At the r2SCAN level, BBaNO in P2_1/c shows a CBM effective mass of 0.87 m_e. At the r2SCAN+U+rVV10 level, Ca2Cl8MnTl in P2/m shows a CBM effective mass of 2.80 m_e. At the r2SCAN level, IrP2S7Tl in C2 shows a CBM effective mass of 1.50 m_e. According to r2SCAN+rVV10, BaHIS in P6_3mc has a CBM effective mass of 0.76 m_e. At the r2SCAN+U level, O3V2 in P2_1/c shows a CBM effective mass of 11.00 m_e. According to r2SCAN, Ca2CuO6W in P2_1/c has a CBM effective mass of 1.30 m_e. At the r2SCAN+U+rVV10 level, TlCaMnBr5 in C2/c shows a CBM effective mass of 1.50 m_e. At the r2SCAN+rVV10 level, MgRb2Se2 in Ibam shows a CBM effective mass of 0.28 m_e. According to r2SCAN+rVV10, Bi3Br4GdO4 in P4mm has a CBM effective mass of 0.39 m_e. According to r2SCAN, BaNa2Np2O7 in I4/mmm has a CBM effective mass of 6.00 m_e. According to r2SCAN, Mo4Na4O16Th in I4_1/a has a CBM effective mass of 4.00 m_e. According to r2SCAN+rVV10, CsLaS2 in R-3m has a CBM effective mass of 0.58 m_e. At the r2SCAN+rVV10 level, Br4CuKRb in P2_1/m shows a CBM effective mass of 2.10 m_e. According to r2SCAN+rVV10, LaRb3Se6U2 in C2/m has a CBM effective mass of 0.41 m_e. At the r2SCAN+rVV10 level, Cd3NaRbS4 in Cm shows a CBM effective mass of 0.25 m_e. At the r2SCAN+U level, BiFeO3 in R3m shows a CBM effective mass of 2.20 m_e.